At the DFT-r2SCAN level, MgSc2CSb (P4/mmm) shows a formation energy of -0.76 eV per atom.

At the DFT-PBEsol level, Ta2BaK2O7 (I4/mmm) (at 4 GPa) shows a lowest zone-center optical phonon frequency (negative if imaginary) of 71.52 1/cm.

At the GAM level, Mg4Ca2Te3S3 (C2/m) shows a me* of 0.46 m_0.

According to AM05, TlRb2PO4 (Imm2) has an ε∞ (isotropic average) of 3.167 and a mean long-wavelength refractive index of 1.780.

At the vdW-DF-cx level, MgZnCdSe2Te (P1) shows a me* of 0.12 m_0.

At the DFT-PBEsol level, LiMn2GaO4 (I-42m) (remark: not the ground state) shows a bulk modulus B0 of 103 GPa.

According to DFT-r2SCAN, AlAuSiSe4 (I-4) (remark: without LO-TO splitting) has a maximum zone-center phonon frequency (no LO-TO splitting) of 418 1/cm.

At the PET-OMAD-S (machine-learned potential) level, V2NbTa4 (Cmmm) shows an isotropic aggregate VS of 2.006 km/s and a θD from the mean sound velocity of 264.3 K.

According to PET-OMat-S (machine-learned potential), Nb2HfSi2C5 (R3m) has a lowest zone-center optical phonon frequency (negative if imaginary) of 38.12 1/cm.

According to DFT-PBEsol, InCdIr4Sr4Si2 (I4mm) has a density of states N(E) averaged over approximately EF ± 0.4 eV of 0.413 states/eV per atom.

At the LAK level, Y2AsN (P4/mmm) (remark: doubtful: the cell and its end members may not have kept one structure) shows a mixing energy relative to YN and YAs in the Fm-3m structure of 481.1 meV atom⁻¹.

At the DFT-PBEsol level, ZrSi3C4 (P-4m2) shows a lowest zone-center optical phonon frequency (negative if imaginary) of 125.1 1/cm.

According to evGW@r²SCAN, CdHg2ZnS4 (Cm) has a calculated minimum direct band gap of 1.378 eV.

According to PET-OMat-S (machine-learned potential), WZn3N4 (I-42m) has a mean atomic volume of 12.6 Å³/atom.

According to DFT-HSE06, Pb2AlTaO6 (Fm-3m) (-1% biaxial strain in the (001) plane) has a mean atomic volume of 11.9 Å³/atom.

At the DFT-HSE06 level, SnAlMg6 (Amm2) shows a calculated electronic band gap of 0.00 eV.